Simulation summary

formula  space group  system  method  remark  principal ²⁹Si hyperfine value (smallest in size) [MHz]  principal ²⁹Si hyperfine value (middle in size) [MHz]  principal ²⁹Si hyperfine value (largest in size) [MHz]
diamond cubic Si  Fd-3m  Co on Si's site, charge -2, spin 3/2, about Td symmetry, nucleus: Si with 4 Si at 2.35 to 2.36 Å, 3.84 Å from the atom with the most spin, mean of 12 alike  HSE06  sensitive to the k-mesh; rough, as it's sensitive to the k-mesh; the isotropic part lacks core polarization  -4.25  -4.26  -5.96
4H-SiC  -  nitrogen–vacancy complex (N_C–V_C), 4H polytype, charge 0, spin 1/2, on the hexagonal site of C and the quasi-cubic site of C, about Cs symmetry, nucleus: Si with 3 C at 1.88 to 1.92 Å and 1 Si at 2.63 Å, with the most spin, mean of 2 alike  HSE06  the isotropic part lacks core polarization  -188  -190  -279